r2SCAN gives the PtNiSi(001) surface [P4/nmm, #129] (12.0 Å thick) a specific surface energy of 1.84 J/m2. HSE06 gives a (110)-oriented surface of barium vanadium sulfide (BaVS3) [Cmc2_1, #36] (5.7 Å thick) (remark: doubtful: it includes the strain energy of another functional's geometry) a specific surface energy of 0.26 J/m2. PBEsol predicts that the Ca2Zn3Al(010) surface [Cm, #8] (8.9 Å thick) has a specific surface energy of 1.05 J/m2. PET-MAD-S 1.6 (machine-learned potential) gives the Fr2Pd3Te4(110) surface [Fmmm, #69] (11.9 Å thick) a specific surface energy of 0.52 J/m2. r2SCAN gives the Fr4OCl2(100) surface [I4/mmm, #139] (8.7 Å thick) a specific surface energy of 0.12 J/m2. LDA predicts that the BaIn3Bi(100) surface [I4mm, #107] (7.3 Å thick) (remark: doubtful: it includes the strain energy of another functional's geometry) has a specific surface energy of 0.54 J/m2. PBEsol predicts that the (0001) surface of RhCu2 [P-3m1] (18.8 Å film) has a specific surface energy of 1.86 J/m2. r2SCAN predicts that the (100) surface of MgCdZn4O6 [C2/m] (19.5 Å film) has a specific surface energy of 1.03 J/m2. r2SCAN gives the Fe3C-type Pt3Si(100) surface (8.3 Å thick) a specific surface energy of 1.76 J/m2. PBEsol gives the (110) surface of B2 RhGa [Pm-3m] (8.5 Å film) a specific surface energy of 1.48 J/m2. r2SCAN gives the Hf2Co4Ga3(010) surface [C2/m, #12] (4.3 Å thick) (remark: doubtful: it includes the strain energy of another functional's geometry) a specific surface energy of 1.70 J/m2. MACE-MPA-0 (machine-learned potential) gives the Hf3P(100) surface [I-4, #82] (10.6 Å thick) a specific surface energy of 1.91 J/m2. MS-B86bl gives the Zr6Al2P(10-10) surface [P-62m, #189] (19.5 Å thick) (remark: doubtful: it includes the strain energy of another functional's geometry) a specific surface energy of 1.87 J/m2. PET-OMat-S (machine-learned potential) gives the (10-10) surface of BaPt3 [R-3m] (5.2 Å film) a specific surface energy of 1.14 J/m2. PBEsol gives the Ba2Au(100) surface [I4/mcm, #140] (3.9 Å thick) a specific surface energy of 0.46 J/m2. vdW-DF-cx predicts that the Ru2Ir3Co2(100) surface [C2/m, #12] (8.7 Å thick) (remark: doubtful: it includes the strain energy of another functional's geometry) has a specific surface energy of 3.22 J/m2. PBEsol predicts that the TiMo6(100) surface [Fmmm, #69] (7.8 Å thick) has a specific surface energy of 3.40 J/m2. optB88-vdW predicts that the PtNi3(100) surface [I4/mmm, #139] (7.2 Å thick) (remark: doubtful: it includes the strain energy of another functional's geometry) has a specific surface energy of 2.46 J/m2. HISS gives the Ru3CuAl2(11-20) surface [P-3m1, #164] (8.4 Å thick) (remark: doubtful: it includes the strain energy of another functional's geometry) a specific surface energy of 2.33 J/m2. r²SCAN+SOC gives the Zr2AuAl2(100) surface [P4/mbm, #127] (19.7 Å thick) (remark: doubtful: it includes the strain energy of another functional's geometry) a specific surface energy of 1.91 J/m2. HSE06 gives the Ti5VGa6(001) surface [Immm, #71] (5.8 Å thick) (remark: doubtful: it includes the strain energy of another functional's geometry) a specific surface energy of 1.66 J/m2. LAK predicts that the Rb5Cl4I(100) surface [C2/m, #12] (13.6 Å thick) (remark: doubtful: it includes the strain energy of another functional's geometry) has a specific surface energy of 0.28 J/m2. HSE12s gives the BaCuGa2(110) surface [Cmcm, #63] (7.8 Å thick) (remark: doubtful: it includes the strain energy of another functional's geometry) a specific surface energy of 0.87 J/m2. SevenNet-0+D3(BJ) (machine-learned potential) gives a (001)-oriented surface of sodium copper trifluoride (NaCuF3) [Pnma, #62] (10.7 Å thick) (remark: doubtful: the cells may differ in a second way, such as a distortion that only some of them made, so their differences needn't come from the stated change) a specific surface energy of 0.51 J/m2.